DFT results

| Formula | Space group | System | Functional | Remark | Result |
|---|---|---|---|---|---|
| HfZrO4 | Pc | yttrium replacing hafnium adjacent to tungsten replacing hafnium (Y_Hf–W_Hf), polar orthorhombic phase, Hf and Zr in alternate (001) planes, charge +1, atom: O with 1 W at 1.82 Å, 1 Zr at 2.36 Å and 1 Y at 2.40 Å, 1.8 Å from the defect | r²SCAN | - | Bader charge of O (ground state) -1.12 e; change in the Bader charge of O (from the perfect crystal) 0.20 e |
| clean Ir(111) | - | band of the symmetric Ir-N stretch of N bonded to two C and two Ir (mixed with the motion of the slab's own bonds; one mode per cell) at the reacting site before the step NMe2* + H* → HNMe2 (earlier: HNMe2 dissociates at a bond to H), 1.0 nm² cell | r2SCAN+rVV10 | such values missed their lab check in r2SCAN+rVV10 | harmonic wavenumber 315 cm-1; harmonic wavenumber with D in place of H 288 cm-1 |
| amorphous phase of In-Ga-Zn-O with 10:1:1 cation stoichiometry | - | O atom (neighbours Zn at 1.88 Å (which has 4 O), In at 2.08 Å (6 O), Zn at 2.11 Å (5 O), In at 2.40 Å (6 O); 2.57 Å from the defect) at interstitial H (charge -1; as H on metal; nearest metals Zn at 1.8 Å, In at 1.9 Å, In at 2.9 Å, In at 3.3 Å and In at 3.4 Å) | LAK on r2SCAN geometries | such values missed their lab check; a learned potential made the glass; the structure isn't a minimum in HSE06; usually not the lowest form at this charge | quadrupole coupling C_Q of ¹⁷O -1.60 MHz; field-gradient asymmetry η 0.45 |
| InP | - | phosphorus monovacancy adjacent to tin replacing indium (V_P–Sn_In), charge +1, spin 1/2, about Cs symmetry, nucleus: P with 4 In at 2.55 to 2.58 Å, 2.55 Å from the atom with the most spin, mean of 2 alike | PBEsol on HSE06 geometries | this charge is never the stable one; the isotropic part lacks core polarization; in a test radical the isotropic part was over 25% off the all-electron value | isotropic ³¹P hyperfine coupling a 79.6 MHz; axial ³¹P hyperfine coupling b (A∥ = a + 2b) 14.1 MHz |
| Ru-for-Mo substitution at the (114)[1-10] symmetric tilt grain boundary in MoSi2 with the C11b structure | - | substituting for Mo 0.5 Å from the boundary plane, one solute atom per 0.81 nm² | r²SCAN | not checked against measurements | segregation energy from a substitutional site in bulk MoSi2 (negative if bound) -0.44 eV |
| AlN | - | titanium replacing aluminum adjacent to hafnium replacing aluminum (Ti_Al–Hf_Al), charge 0, spin 1, about C1 symmetry, nucleus: Ti with 4 N at 1.99 to 2.11 Å, part of the defect and with the most spin | PBEsol on HSE06 geometries | not checked against measurements | quadrupole coupling eQVzz/h of ⁴⁷Ti -28.7 MHz |
| Au_5 adsorbed on pristine rutile TiO2(110) | - | lowest form found, unreacted with the surface | r2SCAN+rVV10 | this method missed its lab check; depends on the slab's thickness | binding energy per atom against isolated adatoms (positive if bound) 1.53 eV; energy to detach one atom as an isolated adatom 1.75 eV; energy per atom relative to the bulk metal 1.25 eV; binding energy per atom against free atoms (positive if bound) 2.57 eV; energy to split into adsorbed clusters of 3 and 2 atoms 1.27 eV |
| Ti-O bond breaking by HF(aq) in TiO2 modeled as a Ti(OH)3-OTi(OH)3 cluster | - | 1 further explicit water, etchant at 1 mol/L, an alternative to the lowest path found, a path on which the metal first binds the new group | ωB97M-V/SMD//B3LYP-D4 | this method missed its lab check; the metal has fewer neighbors than in many solids, so may react far more easily than its film; the metal may hold too few waters; ωB97M-V's barriers on metals are below measured ones; forms with a further bridge, which can be much lower, were left out | Gibbs energy barrier at 25 °C (largest rise from the reactants or any minimum reached first) 59.6 kJ/mol |
| TiN(111), with a full layer of O in the places of the next N | - | one impact of a neutral 25 eV Ar atom, incident along the normal, on a line that passes 0.46 Å from O 0.9 Å above the top and 1.34 Å from Ti at the top, slab at 0 K | r2SCAN molecular dynamics | one trajectory, not a mean | greatest recoil energy of any of the slab's O atoms 9.35 eV |
| otherwise hydrogen-saturated 2×1 silicon (001) surface | - | band of the Ge-N stretch of NH2 bonded to Ge (mixed with the wag of NH2 bonded to Ge; one mode per cell) at the reacting site after the step NH3(g) → NH2* + H* (at the two atoms of one dimer (bare Ge and bare Ge)), 2.4 nm² cell | r2SCAN+rVV10 | not checked against measurements; the product may have lower forms | infrared intensity (per cell, field normal to the surface) 0.4 km/mol |
| ZnO | - | sodium replacing zinc adjacent to copper replacing zinc (Na_Zn–Cu_Zn), in its lowest form at each charge | HSE06 | not checked against measurements | change in formation energy at a hydrostatic volume change of -1.5% (charge 0) 59 meV; change in formation energy at a hydrostatic volume change of +1.5% (charge 0) -62 meV; change in formation energy at -2% biaxial strain in the (001) plane (charge 0) 59 meV; change in formation energy at +2% biaxial strain in the (001) plane (charge 0) -137 meV; change in formation energy at -1% strain under uniaxial stress along [100] in the most favourable orientation (charge 0) -2 meV; change in formation energy at +1% strain under uniaxial stress along [100] in the most favourable orientation (charge 0) -28 meV |
| CCHCHCHCC* → CHCHCHC* + C2* on TiSi(210) (Si-term., b < c < a) | - | - | RPBE//rev-vdW-DF2 | a much lower path may exist | activation barrier from the adsorbed reactant 1.72 eV |